DFT results

compound & symmetry & system & observed & functional & remark & γ$_{surf}$ [J m⁻²] \\
\hline
MoW$_2$(10$\bar{1}$0) & P$\bar{3}$m1 & 11.6 Å thick film & - & SevenNet-0 (machine-learned potential) & - & 4.4 \\
SnP(1 0 0) & I4mm & 5.7 Å thick film & - & PW91 & doubtful: it includes the strain energy of another functional's geometry & 0.6 \\
CuPt-ordered In$_{0.5}$Ga$_{0.5}$P(11$\bar{2}$0) & - & 4.1 Å thick film & - & PW91 & doubtful: it includes the strain energy of another functional's geometry & 0.5 \\
rutile GeO2 & P42/mnm & (001) surface, 5.8 Å film & - & rigid-ion Morse (force field) & - & 1.8 \\
BeCo$_2$Ti(1 1 0) & Fm$\bar{3}$m & 7.9 Å thick film & - & r2SCAN & doubtful: it includes the strain energy of another functional's geometry & 2.9 \\
TaSiC$_2$(11$\bar{2}$0) & P6$_3$mc & 6.4 Å thick film & - & RPBE & doubtful: it includes the strain energy of another functional's geometry & 1.7 \\
InAlPAs & R3m & (11-20) surface, 4.1 Å film & - & WC & doubtful: it includes the strain energy of another functional's geometry & 0.6 \\
AlGaInP$_3$(0 1 0) & Imm2 & 4.0 Å thick film & - & PBEsol & - & 0.7 \\
Bi3Se2S & P-3m1 & (11-20) surface, 6.8 Å film & - & PBEsol & - & 0.4 \\
PtHfGe$_2$(1 0 0) & Pmn2$_1$ & 7.6 Å thick film & - & optB86b-vdW & doubtful: it includes the strain energy of another functional's geometry & 1.6 \\
VO$_2$(B) & C2/m & (1 0 0)-oriented surface, 5.7 Å thick film & - & r2SCAN & doubtful: it includes the strain energy of another functional's geometry & 0.4 \\
NiPdSi$_2$(0 1 0) & P2$_1$/m & 5.1 Å thick film & - & PBE & - & 1.4 \\
CuNaSe(1 0 0) & P4/nmm & 8.1 Å thick film & - & r2SCAN & - & 0.5 \\
HfTaSi4 & Pmma & (100) surface, 3.6 Å film & - & PET-OMat-S (machine-learned potential) & - & 1.5 \\
thortveitite-type Mg2As2O7 & C2/m & (110) surface, 15.3 Å film & - & revTPSS & doubtful: it includes the strain energy of another functional's geometry & 0.5 \\
GaN(10$\bar{1}$0) & - & 8.3 Å thick film & - & PBE & - & 1.6 \\
Pd(1 1 0) & - & 8.4 Å thick film & Pd (fcc, Fm-3m): mean surface energy 2.1 J/m² & MEAM (force field) & - & 1.7 \\
GaBN$_2$(11$\bar{2}$0) & P3m1 & 7.2 Å thick film & - & r2SCAN+rVV10 & doubtful: it includes the strain energy of another functional's geometry & 1.0 \\
Ta2VC3 & I4/mmm & (110) surface, 8.7 Å film & - & PBE & doubtful: it includes the strain energy of another functional's geometry & 1.4 \\
MoW$_2$NbSi$_8$(0 1 0) & Cmmm & 7.9 Å thick film & - & PBE & doubtful: it includes the strain energy of another functional's geometry & 2.3 \\
HfZrH4 & C2/m & (010) surface, 7.0 Å film & - & PBEsol & doubtful: it includes the strain energy of another functional's geometry & 2.0 \\
CSi$_2$(1 0 0) & Imm2 & 4.8 Å thick film & - & PET-OMat-S (machine-learned potential) & - & 1.8 \\
beta-Si$_3$N$_4$(0001) & P6$_3$/m & 5.9 Å thick film & Si3N4 (phase not stated): mean surface energy 1.8 J/m² (clean powder surface) & PBE+D3(BJ) & doubtful: it includes the strain energy of another functional's geometry & 2.9 \\
wurtzite AlN & P63mc & (10-10) surface, 13.5 Å film & - & PBE+D3(BJ) & doubtful: it includes the strain energy of another functional's geometry & 2.6 \\
ThB12 & Fm-3m & (001) surface, 7.6 Å film & - & r2SCAN+SOC & doubtful: it includes the strain energy of another functional's geometry & 3.7 \\
Heusler GaPd$_2$Li(1 1 0) & - & 10.5 Å thick film & - & LDA & doubtful: it includes the strain energy of another functional's geometry & 1.5 \\
Ti$_2$FeS$_2$Se$_2$(0 0 1) & C2/m & 5.2 Å thick film & - & PBE & doubtful: it includes the strain energy of another functional's geometry & 1.1 \\
ε-SnCu$_3$(1 0 0) & Pmmn & 4.2 Å thick film & - & LDA & - & 1.2 \\
MnP-type PdSi(0 1 0) & - & 6.9 Å thick film & - & PET-OMAD-S (machine-learned potential) & - & 1.5 \\
Heusler LiPd2Ge & Fm-3m & (110) surface, 4.2 Å film & - & r2SCAN & - & 0.9 \\
AlAg$_4$(10$\bar{1}$1) & R$\bar{3}$m & 10.0 Å thick film & - & EAM (force field) & - & 1.1 \\
LaZn2InAs & P4/nmm & (100) surface, 7.1 Å film & - & MACE-MPA-0 (machine-learned potential) & - & 0.5 \\